First-principles data

Task: estimate the binary-encounter-Bethe (BEB) theory on G0W0 levels//ωB97X-D3(BJ) result for gaseous MeNO2 (name: nitromethane) (remark: not checked against measurements).
Answer: electron-impact TICS at 100 eV 7.48 Å², electron-impact TICS at 200 eV 6.40 Å², electron-impact TICS at 500 eV 3.98 Å² and electron-impact TICS at 1000 eV 2.47 Å²

Q: What does r2SCAN on HSE06 geometries give for a complex of a Zn dopant on an In site and a N dopant on an O site in bixbyite diindium trioxide in Ia3̄, #206 (charge +2, spin 1, on the In site with 6 O at a mean 2.19 Å, about C1 symmetry, nucleus: N with 1 O at 1.26 Å and 1 Zn at 2.21 Å, part of the defect and with the most spin) (remark: in a test radical the isotropic part was over 25% off the all-electron value)?
A: The ¹⁴N isotropic hyperfine coupling constant is 35.7 MHz and the ¹⁴N dipolar HFCC A_dip (A∥ = A_iso + 2A_dip) is -17.1 MHz.

Q: What does r2SCAN ΔSCF on r2SCAN+rVV10 geometries give for a surface Ir atom (bonded to 9 Ir, and to C and Al of the adsorbate; 0.2 Å above the adsorbate-free surface's top heavy atom) beside the adsorbed product of the step AlHMe2 → AlMe2* + H* on pristine Ir(111) (coverage 0.98 per nm²) (remark: its lab check passed, but had no case like this; the product may have lower forms)?
A: The BE(Ir 4f7/2) relative to the Fermi edge with single-line experimental calibration is 60.58 eV, the Ir 4f7/2 core-level shift with respect to the substrate line is -0.23 eV, the Ir 4f7/2 XPS shift due to initial-state effects, measured from the substrate's own peak is -0.41 eV and the final-state relaxation term in BE(Ir 4f7/2) − BE(substrate Ir 4f7/2) is 0.18 eV.

Q: What does HSE06 give for Pd on Al's site in wurtzite AlN in P63mc (net spin 3 μB at charge 0 and 2 μB at charge -1) (remark: such values missed their lab check)?
A: The emission bandwidth at 0 K for electron capture by a center of charge 0 is 0.51 eV and the full width at half maximum of the emission band at 0 K for hole capture at charge -1 is 0.48 eV.

Q: What does HISS give for V_Al near the Al₂O₃/Al₀.₂₅Ga₀.₇₅N(0001) interface (0.8 Å into the Al0.25Ga0.75N from interface 1, the Ga face, (0001), of Al0.25Ga0.75N against Al2O3, at a site bonded to 3 N + 1 O) (remark: one site in one model; a broken-symmetry spin state; the same calculation in HSE06 missed its lab check)?
A: The U_eff (q = -1) is 0.71 eV.

Task: estimate the HSE06 ΔSCF on r2SCAN+rVV10 geometries result for a surface As atom (bonded to Ga and As, and to Cl of the adsorbate; 0.1 Å above the adsorbate-free surface's top heavy atom) beside reacted ClF3 (split into Cl (on As and In), F (on Ga), F (on In) and F (on Ga and In)) on clean In₀.₅Ga₀.₅As(110) (coverage 0.69 per nm²) (remark: its lab check passed, but had no case like this; the alloy is an ordered stand-in; its calibration, in a metal, may not carry over; other products may be lower; less sure, as electrons probably drifted into a level that the hole pulls down).
Answer: As 3d5/2 binding energy (referenced to the vacuum level of the adsorbate-free surface, calibrated to one measured line) 47.10 eV

Q: What does HSE06-D3(BJ)//r2SCAN+rVV10 give for the reaction N-SiH2I* + NH2 → N-SiH2(NH2)* + I (ligand's substitution by a radical; following N-H* + SiH2I2 → N-SiH2I* + HI; the grafted Si is bonded to one NH of the surface) on β-Si3N4(0001) with 6.0 NH2 and 6.0 NH per nm² (1.50 nm² cell) (remark: the products apart lie too high, without the free I atom's spin-orbit coupling)?
A: The calculated HOMO–LUMO gap of the thin slab after reaction (including surface states, any gaseous by-product removed) is 4.18 eV, the highest occupied level of the slab relative to the vacuum level after the reaction and removal of any gaseous product is -4.91 eV and the E_LUMO of the reacted slab vs. vacuum (any gas-phase product removed) is -0.73 eV.

Q: What does PBEsol on rescaled r2SCAN geometries give for a freestanding (100) thin film (t = 1.06 nm) of cubic titanium(III) nitride in Fm3̄m, #225 (5 atomic layers, with 5.6 H atoms/nm² adsorbed in an ordered layer on the top face)?
A: The density of states at the Fermi energy per conductor atom is 0.402 states/(eV atom).

Q: What does ωB97M-V/SMD//B3LYP-D4 give for the first saddle point for oxidation of the In-As bond of In(OH)₂(H₂O)-AsH₂, a cluster model of InAs, by H₂O₂ in water (no further explicit waters, etchant at 1 mol/L, multistep oxidation; at this point: As-O forms, O-O breaks and H transfer) (remark: probably too high, as this functional overestimates saddles with a long O-O bond)?
A: The In-As Wiberg bond order (bond to the leaving group) is 0.85, the IAO net charge q(In) of the central atom is 1.36 e and the IAO atomic charge on the departing As atom is 0.06 e.

Q: What does rev-vdW-DF2//r2SCAN+rVV10 give for the reaction O(surface) + 2 HCl(g) → 2 Cl(surface) + H2O(g) on initially bare α-Al2O3(1-102), after replacing 4.1 O per nm² by 2 Cl each (1.22 nm² cell) (remark: not checked against measurements; a rebuilt layer, which a real surface needn't reach)?
A: The mean energy of reaction for building up this coverage from zero is -1.08 eV and the mean energy of reaction for raising the coverage from 1.6 per nm² to this value is -1.01 eV.

Q: What does LC-ωPBE-D3(BJ)/SMD//B3LYP-D4 give for the aqueous cleavage of the Sn-O bond of Sn(OH)3-OIn(OH)2(H2O) (a cluster model of an oxide of In, Ga, Zn or Sn, such as IGZO or ITO) by F⁻ (3 further explicit waters, etchant at 1 mol/L, a path on which the metal first binds the new group) (remark: this method missed its lab check; the metal has fewer neighbors than in many solids, so may react far more easily than its film; the metal may hold too few waters; ωB97M-V's barriers on metals are below measured ones; forms with a further bridge, which can be much lower, were left out)?
A: The Gibbs energy of activation at 25 °C taken as the largest increase from the reactants or any preceding minimum is 53.6 kJ mol⁻¹ and the log10(k_Eyring/s⁻¹) per bond at 25 °C with 1 mol/L etchant is 3.4.

Task: estimate the HSE06 + one-dimensional multiphonon theory result for Ca on Hf's site next to interstitial H in monoclinic HfO2 in P21/c (net spin 1 μB at charge +2 and 0 μB at charge +1) (remark: the same atoms are lower as another defect; the host also self-traps holes; from an extrapolated curve; such values missed their lab check badly, and real capture can be far faster).
Answer: hole capture cross section by direct multiphonon emission at 300 K for the defect in charge state +1 5.4e-19 cm², hole capture cross section by direct multiphonon emission at 150 K for the defect in charge state +1 3.6e-21 cm², hole capture cross section by direct multiphonon emission at 450 K for the defect in charge state +1 5.3e-18 cm², direct multiphonon hole capture coefficient at 300 K for the defect in charge state +1 3.6e-12 cm³/s and activation energy of the hole capture cross section near 300 K for charge state +1 0.16 eV

Q: What does one-shot HSE06 on r2SCAN+rVV10 orbitals and geometries give for an isolated slab with 6 metal-atom layers built from bulk ferroelectric Pca21 ZrO₂ in the (100) orientation (polar axis c, 1×2 cell, bare, doped with 1 Ba for Zr and 1 O vacancy per 51 Å² cell, dopants in the outermost cation layer) (remark: the same calculation in r2SCAN+rVV10 missed its lab check; the doped film is only metastable)?
A: The E_seg of Ba referenced to the middle of the film, negative = favorable is -2.669 eV per Ba.

Q: What does r2SCAN give for a Ru dopant on a Ti site in tetragonal strontium titanium trioxide in I4/mcm, #140 (net spin 2 μB at charge +2 and 3 μB at charge +1) (remark: depends on the cell's size; may include a distortion of the host itself; such barriers missed their lab check, and real ones can be far lower)?
A: The classical barrier to electron trapping by the defect in charge state +2, from configuration-coordinate curves is 0.73 eV.

Task: estimate the r2SCAN result for an In atom (bonded to 5 O; to 4 O without the defect; 3.90 Å from the defect) at an O vacancy (charge 0; the missing O was bonded to 2 Ga and 1 Zn; nearest metals Ga at 0.9 Å, Ga at 2.0 Å, Zn at 2.2 Å, Zn at 2.9 Å and Ga at 3.2 Å) in amorphous oxide with a metal composition of In:Ga:Zn = 2:3:1 (remark: not checked against measurements; a learned potential made the glass; includes a lasting rearrangement of the glass; with the core hole its sign may differ).
Answer: initial-state contribution to the In 1s binding energy shift from the average over In atoms in the defect-free film -0.04 eV and initial-state chemical shift of the In 1s XPS binding energy from the same atom's defect-free value -0.40 eV

Q: What does PBEsol give for the band of the bend of CH bonded to two C and two Mo (mixed with the bend of CH bonded to two C and Mo; C-C stretch of CH bonded to two C and Mo; the 4th highest in wavenumber of 7 such; 2 modes per cell) at the reacting site before the step C5H5* → C5H4* + H* (earlier: Cp is adsorbed alone) on bare Mo(110) surface (1.1 nm² cell) (remark: such values missed their lab check in r2SCAN+rVV10)?
A: The harmonic freq. (intensity-weighted avg.) is 1002 cm^-1.